Computed values

compound	space group	system	method	remark	result
chalcopyrite CuGaTe2	-	Sn on the Cu site (Sn_Cu), sublattice concentration 1/8	DFT-PBEsol	-	substitution energy 1.70 eV
Hf2NbPd15Si3	Cmmm	-	PET-OMAD-S (machine-learned potential)	-	average volume per atom 15.2 A^3/atom
Ir3Co4	R-3m, no. 166	(11-20) slab, film thickness 6.6 Å	r2SCAN+rVV10	doubtful	density of states N(E) averaged over approximately E_F ± 0.2 eV 0.904 states/eV per atom; near-E_F spin polarization -41.99 %
Zr3Ti5N8	F222	B substituting for N (site 2 of 5), 1 in 16	r2SCAN+rVV10	-	substitution energy 2.70 eV
LiYMo3O8	P3m1	N substituting for O (next to 1 Li), 1 in 24	DFT-HSE06	-	calculated maximum gap around the Fermi energy 1.985 eV; calculated gap between the highest occupied and lowest unoccupied levels 0.000 eV
CsScS2	R3m, no. 160	(11-20) slab, film thickness 13.4 Å	DFT-r2SCAN	-	calculated min. direct gap 2.160 eV
ScZr3O	Pm-3m	Ti substituting for Sc, 1 in 8	DFT (LDA)	-	density of states N(E) averaged over approximately E_F ± 0.4 eV 0.977 states/eV per atom
ordered Hf0.2Zr0.8Co	P4/mmm, no. 123	-	DFT-PBEsol	doubtful	largest local magnetic moment (spin contribution) 0.737 Bohr magnetons
SrCa2Cu9	C2/m, no. 12	(100) slab, film thickness 8.4 Å	DFT-HSE06	doubtful: the k-mesh, or the interpolation on it, may be too coarse	density of states N(E) averaged over approximately E_F ± 0.2 eV 0.291 states/eV per atom
Fe2NiB2	P4/mbm, no. 127	Co on the Fe site (Co_Fe), sublattice concentration 1/16	DFT-HSE06	-	density of states N(E) averaged over approximately E_F ± 0.4 eV 0.238 states/eV per atom; near-E_F spin polarization -26.26 %; total magnetic moment per cell 43.58 Bohr magnetons; largest local magnetic moment (spin contribution) 2.731 Bohr magnetons
Pb3SnSe2Te2	Cm, no. 8	(010) slab, film thickness 8.8 Å	DFT (LDA)	-	calculated band gap 0.83 eV
YHOSe	P21/m, no. 11	-	DFT-PBEsol	-	calculated band gap 2.03 eV
CaBiS2Cl	C2/m, no. 12	-	MACE-MPA-0 (machine-learned potential)	-	average volume per atom 27.5 A^3/atom
YScNb2Ge2	P4mm, no. 99	neutral interstitial H (H_i), 24-atom simulation cell, with respect to the elemental phases	vdW-DF-cx	doubtful: it includes the strain energy of another functional's geometry	E_form -0.96 eV
pyrite-type SiN2	-	Cl on the Si site (Cl_Si), sublattice concentration 1/16	LC-ωPBE	doubtful	calculated maximum gap around the Fermi energy 5.981 eV
FeBi2SnO6	P21/c, no. 14	(010) slab, film thickness 9.0 Å	DFT-PBEsol	-	E_vac − E_VBM 4.33 eV